Computed values

According to r2SCAN with HSE06 band edges, the largely disordered Zr3Cr/HfO2 interface, interfacial oxygen 4.5 nm⁻² (remark: a learned potential made the glass; doubtful) has a hole Schottky barrier of 4.396 eV.